{"compound": "SrPtO3", "space_group": "Cmcm", "method": "DFT (PBEsol)", "volume [Å³ per atom]": 12.3}
{"compound": "Ca6MgCd3Al2", "space_group": "I4mm", "method": "DFT (PBEsol)", "volume [Å³ per atom]": 26.5}
{"compound": "AgTlGeBr6", "space_group": "P312", "method": "DFT (PBEsol)", "volume [Å³ per atom]": 31.7}
{"compound": "ZrTiTa2Mo6", "space_group": "Amm2", "method": "DFT (PBEsol)", "volume [Å³ per atom]": 16.3}